Calculated properties

Task: estimate the PBEsol on r²SCAN geometries result for the Ge_N defect in Ta2N (ditantalum nitride) (space group P-31m, trigonal) (energetically preferred site among the inequivalent ones) (remark: not checked against measurements).
Answer: solution energy of Ge relative to bulk Ge and N2 6.26 eV

Q: What does r²SCAN+rVV10 give for the reaction La(NH2)3* → La vacancy + La(NH2)3(g) at a top La atom (originally bonded to 9 F) on LaF3 (0001) surface (periodic surface cell, 1.33 nm² in area) (remark: not checked against measurements; a state may be metastable)?
A: The desorption energy of the volatile etch product is 6.02 eV.

Task: estimate the r²SCAN result for the 18 O atoms (those within 4 Å of the defect) at an O vacancy with one H 3.1 Å away (charge -1; as H on metal; the missing O was bonded to 3 Ga; the metals nearest to the vacant site are Ga at 1.6 Å, Ga at 2.3 Å, Ga at 2.6 Å, Ga at 3.0 Å and Zn at 3.2 Å) in amorphous multicomponent oxide with In, Ga and Zn cations in a mole ratio of 1:4:1 (remark: not checked against measurements; a learned potential made the glass; it may ionize in a larger cell; metals trap two of the electrons, and in HSE06 such forms are almost never as stable as charge +1; includes a lasting rearrangement of the glass; without the cell's charged background, about 0.2 eV higher per unit of positive charge).
Answer: mean O 1s ΔBE (initial state, same atoms, defective minus defect-free) -0.07 eV

Q: What does G0W0@ωB97X-D3(BJ)//ωB97X-D3(BJ) give for gaseous AlMe2(AsH3) (name: (arsine)dimethylaluminium) (remark: not checked against measurements)?
A: The binding energy of the occupied level numbered 13 from the HOMO, degenerate sets counted once is 21.7 eV.

Q: What does DD-PBE0 on HSE06 geometries give for the (V_O + Sc_Hf) complex in HfZrO4 (HZO) (space group Pc, monoclinic) (polar orthorhombic phase, Hf and Zr in alternate (001) planes, charge 0, spin 1/2, on the O site with 2 Hf and 1 Zr at a mean 2.11 Å, about C1 symmetry, nucleus: O with 2 Zr at 2.05 to 2.16 Å and 1 Hf at 2.10 Å, 4.84 Å from the atom with the most spin)?
A: The ¹⁷O Fermi contact term is -8.73 MHz, the axial component of the ¹⁷O hyperfine tensor, (A∥ − A_iso)/2 is -2.96 MHz, the e²qQ/h for ¹⁷O is 1.29 MHz and the Voronoi atomic spin population ρ is 0.040 electrons.

Task: estimate the HSE06-D3(BJ)//r²SCAN+rVV10 result for the reaction N-H* + BMe3 → N-BMe2* + CH4 (first ligand exchange) on β-Si3N4(0001) surface with 6.0 NH2/nm² and 6.0 NH/nm² (simulation box cross-sectional area: 1.50 nm2).
Answer: energy of the slab's lowest unoccupied state relative to the vacuum level after reaction and removal of any gas-phase product -0.85 eV

Q: What does HSE give for the Cr_Zr defect in antiferroelectric PZO?
A: The nearest-neighbour distance dNN of Cr (neighbour: O), charge +2 is 1.62 Å, the displacement of Cr from the lattice site in charge state +2 is 0.32 Å, the nearest-neighbour distance dNN of Cr (neighbour: O), charge +1 is 1.60 Å, the displacement of Cr from the lattice site in charge state +1 is 0.21 Å, the nearest-neighbour distance dNN of Cr (neighbour: O), charge 0 is 1.76 Å and the displacement of Cr from the lattice site in charge state 0 is 0.16 Å.

Task: estimate the r²SCAN+rVV10 result for Mg+Hf co-substituted rocksalt Al0.75Sc0.25N (cation-site fractions: 4.17% Mg, 4.17% Hf) (relaxed lattice parameters and positions (zero stress), one Al32Sc12Hf2Mg2N48 SQS, no configurational averaging).
Answer: Q_Bader(Al), mean 2.52 e, Q_Bader(Sc), mean 1.89 e, Q_Bader(Mg), mean 1.71 e, Q_Bader(Hf), mean 2.42 e and Q_Bader(N), mean -2.33 e

Task: estimate the HSE06 on r²SCAN geometries result for Ru_i in a-SiCN:H ([H] = 21 at.%) (ground-state site in each structural model, averaged over models) (remark: not checked against measurements; the glass is a bond-switching model; charge or spin leaves the guest in some cells; the guest binds to a flaw of the glass in some cells; this method may prefer other sites; inside a band).
Answer: (+3/+2) level relative to the valence band maximum -0.77 eV

Task: estimate the r²SCAN with semicore states result for an O atom (bonded to 2 In and 1 Ga at 1.86 to 2.20 Å) in amorphous In-Ga-Zn oxide (In:Ga:Zn = 3:2:1) (defect-free, quenched sample 7) (remark: such values missed their lab check; a learned potential made the glass).
Answer: ¹⁷O quadrupolar coupling constant C_Q -3.40 MHz

Q: What does r²SCAN give for P-4m2 Si3Ge containing P_Si substitutional defects at 1.9×10²⁰ cm⁻³ (0.521% of all Si sites) (ordered alloy, periodic array of neutral dopants, site beside 4 Si, at the undoped r2SCAN lattice, site symmetry -42m) (remark: not checked against measurements; another form is close in energy, and other methods may prefer it)?
A: The (EF − E_CBM)_SOC − (EF − E_CBM)_noSOC for the rigid-band pristine host with the same number of electrons is 0.000 eV.

Q: What does binary-encounter-Bethe (BEB) theory on Hartree-Fock orbitals with an ωB97M-V threshold give for gaseous GeHBr (name: bromogermylene) (remark: this method missed its lab check)?
A: The maximum total electron ionization cross section σ_max is 8.42 Å².

Q: What does r²SCAN give for an In atom (bonded to 5 O; to 6 O without the defect; 2.29 Å from the defect) at an O vacancy holding one H (charge +1; as H on metal; the missing O was bonded to 1 In, 1 Ga and 1 Zn; nearest metals Ga at 1.7 Å, Zn at 1.8 Å, In at 2.3 Å, Zn at 3.4 Å and In at 3.5 Å) in amorphous In-Ga-Zn oxide (In:Ga:Zn = 5:1:3) (remark: such values missed their lab check, which had only other elements; a learned potential made the glass)?
A: The C_Q(¹¹⁵In) is 265 MHz and the η (EFG) is 0.68.

Task: estimate the PBEsol on HSE06 geometries result for the (Zn_Al + Ti_Al) complex in wurtzite aluminum nitride (space group P6_3mc, hexagonal) (charge +1, spin 1/2, about Cs symmetry, nucleus: Al with 4 N at 1.87 to 1.90 Å, 1.9 Å from the atom with the most spin, mean of 2 alike).
Answer: ²⁷Al quadrupolar coupling constant 4.11 MHz and Voronoi atomic spin population ρ 0.000 electrons

Q: What does r²SCAN ΔSCF on r²SCAN+rVV10 geometries give for a Zr atom (in C2H6NZr; bonded to N, and to 4 O of the surface) of the adsorbed product of the step O-H* + (O)2Zr(NMe2)2* → (O)3Zr(NMe2)* + HNMe2 (earlier: Zr(NMe2)4 binds at O-H and loses NMe2 as HNMe2, then the grafted group loses NMe2 as HNMe2 to another O-H) on amorphous SiO2 with 4.1 OH per nm² (coverage 0.69 per nm²) (remark: its lab check passed, but had no case like this; one small patch, and a learned potential made the glass; the surface is metastable, as it has a lower form; its calibration, in a metal, may not carry over; the product may have lower forms; less sure for a transition metal in a compound)?
A: The BE(Zr 3d5/2) relative to E_vac of the surface prior to adsorption (single-line experimental calibration) is 187.74 eV.

Q: What does r²SCAN give for a regular Si-Si bond with added 2 H near the interface of SiO2 on Si0.5Ge0.5(001) strained to Si (in the Si0.5Ge0.5, 1.6 Å away from interface 1) (remark: one site in one model; one charge is only metastable; the passivant doesn't stay bonded at the defect; includes a wider rearrangement of the stack; its depth differs with its charge; the same calculation in HSE06 missed its lab check)?
A: The thermodynamic charge-state transition energy (+2/0) from the valence band top of Si0.5Ge0.5 is -1.42 eV.

Task: estimate the r²SCAN+rVV10 on rescaled PBEsol geometries result for the [011]-oriented step edge on the (100) face of Ni (nickel) (space group Fm-3m, cubic) (no reconstruction, monolayer-high, from the (7 -1 1) vicinal surface with 8.6 Å wide terraces) (remark: such dipoles came out smaller than the few measured ones).
Answer: step-edge dipole p_step per unit cell along the step (positive if the work function drops) 0.126 D

Q: What does harmonic transition-state theory on rev-vdW-DF2 give for the reaction TaI* → Ta* + I* on Al-terminated Al3Ta(110) precovered with 9.3 C per nm² (1.4 nm² cell) (remark: this method missed its lab check on clean surfaces' barriers; the surface itself rearranges; the layer rearranges into a lower form than its reference; the layer has a lower arrangement that the search missed; counts from the reactant's rearranged layer; the search may have missed a lower arrangement of the layer; may include a further rebuilding of the surface)?
A: The log10 k_fwd (s⁻¹) at 200 °C is 6.2, the log10 k_fwd (s⁻¹) at 300 °C is 7.3 and the log10 k_fwd (s⁻¹) at 400 °C is 8.1.

Q: What does LAK on r²SCAN geometries give for a Ga atom (bonded to 4 O; 2.57 Å from the defect) at interstitial H (charge -1; as a hydroxyl; nearest metals Ga at 2.6 Å, Ga at 2.7 Å, In at 2.7 Å, In at 2.8 Å and In at 3.2 Å) in amorphous multicomponent oxide with In, Ga and Zn cations in a mole ratio of 3:1:1 (remark: such values missed their lab check; a learned potential made the glass; metals trap two of the electrons, and in HSE06 such forms are almost never as stable as charge +1)?
A: The nuclear quadrupole coupling constant C_Q of ⁷¹Ga is -15.4 MHz.

Q: What does GGA-PBEsol give for the band of the rock of NH2 bonded to two Mo (mixed with the twist of NH2 bonded to two Mo; the higher in wavenumber of 2 such; one mode per cell) at the reacting site after the step NH3 → NH2* + H* (NH3 dissociates at a bond to H) on Mo(110) with O occupying threefold hollows at half-monolayer coverage, (2×1) (computational cell 1.1 nm² in area) (remark: such values missed their lab check in r2SCAN+rVV10; the product may have lower forms)?
A: The vibrational frequency in the harmonic approximation is 701 cm^-1.

Q: What does finite-field PBEsol give for those unreacted Ge-H bonds that were held in place (9 per cell) around the step AsH3(g) → AsH2* + H* (at two bonded surface atoms (bare Ge and bare Ge)) on otherwise H-covered Ge(110) (1.4 nm² cell) (remark: not checked against measurements; the product may have lower forms; each bond is taken as a local mode)?
A: The integrated molar absorption coefficient summed over their IR stretching bands (after the step, field normal to the surface) is 112 km/mol.

Q: What does PBEsol ΔSCF on r²SCAN+rVV10 geometries give for an F atom (in F3Si; bonded to Si; one of 3 alike) of reacted SiF4 (split into F3Si (on O) and F (on In)) on bare bixbyite In2O3(111) (coverage 0.56 per nm²) (remark: its lab check passed, but had no case like this; other products may be lower)?
A: The BE(F 1s) relative to E_vac of the surface prior to adsorption (single-line experimental calibration) is 692.13 eV.

Task: estimate the r²SCAN result for a single interstitial Ti atom in a-Ru72B28 (initially placed in the largest voids and relaxed, averaged over sites) (remark: this method missed its lab check; a learned potential made the glass; other atoms move most in some hops; single hops understate the barrier to diffusion).
Answer: smallest single-jump activation barrier 1.73 eV

Task: estimate the G0W0@ωB97X-D3(BJ)//ωB97X-D3(BJ) result for gaseous SiCl2(NEt2) (name: dichloro(diethylamido)silicon) (remark: not checked against measurements).
Answer: binding energy of the occupied level numbered 7 from the HOMO, degenerate sets counted once 12.5 eV, binding energy of the occupied level numbered 8 from the HOMO, degenerate sets counted once 12.8 eV, binding energy of the occupied level numbered 9 from the HOMO, degenerate sets counted once 12.8 eV, binding energy of the occupied level numbered 10 from the HOMO, degenerate sets counted once 13.0 eV, binding energy of the occupied level numbered 11 from the HOMO, degenerate sets counted once 13.4 eV and binding energy of the occupied level numbered 12 from the HOMO, degenerate sets counted once 13.4 eV